Calculated properties

compound & space group & case & functional & remark & result \\
\hline
Hf₆CoBi₂ & P6̄2m, #189 & -1.5% (0001) biaxial strain & PBE & - & electronic DOS in a window of about ±0.2 eV centered on the Fermi energy 0.703 states/eV per atom; energy relative to the unstrained structure 6.533 meV atom⁻¹; average in-plane normal stress (+ tensile, − compressive) -3.190 GPa \\
TiBiFe₂O₆ & R3, #146 & - & r2SCAN & - & electronic DOS in a window of about ±0.2 eV centered on the Fermi energy 0.707 states/eV per atom; largest on-site spin moment 3.628 μ_B \\
half-Heusler LuPtBi & F-43m & - & WC & - & electronic DOS in a window of about ±0.2 eV centered on the Fermi energy 0.070 states/eV per atom \\
MgAl₂NbO₆ & R32, #155 & - & PBEsol & - & electronic DOS in a window of about ±0.2 eV centered on the Fermi energy 0.475 states/eV per atom \\
NbRe & Cmmm, #65 & - & LDA & - & electronic DOS in a window of about ±0.2 eV centered on the Fermi energy 0.596 states/eV per atom; mean Fermi speed 6.918 10⁵ m/s \\
Ba₂NbSnO₆ & P4/mmm, #123 & - & PBE & doubtful & electronic DOS in a window of about ±0.2 eV centered on the Fermi energy 0.134 states/eV per atom \\
Cd3B2Sn3C2 & P-6m2 & +0.8% biaxial strain in the (0001) plane & r2SCAN & doubtful & electronic DOS in a window of about ±0.2 eV centered on the Fermi energy 0.207 states/eV per atom \\
NbSb2 & C2/m & - & r2SCAN & doubtful & electronic DOS in a window of about ±0.2 eV centered on the Fermi energy 0.129 states/eV per atom \\
HfTiGe₂ & Amm2, #38 & +3% (001) biaxial strain & SCAN & - & electronic DOS in a window of about ±0.2 eV centered on the Fermi energy 0.436 states/eV per atom \\
CoPt₃Si₄ & Pm, #6 & +0.5% (001) biaxial strain & r2SCAN & - & electronic DOS in a window of about ±0.2 eV centered on the Fermi energy 0.255 states/eV per atom; energy relative to the unstrained structure 0.758 meV atom⁻¹; average in-plane normal stress (+ tensile, − compressive) 1.696 GPa \\
LaPd₅ & P6/mmm, #191 & - & PW91 & - & electronic DOS in a window of about ±0.2 eV centered on the Fermi energy 0.855 states/eV per atom \\
InTiO₃ & Pm3̄m, #221 & - & r2SCAN & - & electronic DOS in a window of about ±0.2 eV centered on the Fermi energy 0.263 states/eV per atom; arithmetic mean of the Voigt and Reuss shear moduli 77.24 GPa; polycrystalline Young's modulus (Hill) 204.7 GPa; C11 316.9 GPa; C12 134.0 GPa; C44 68.99 GPa \\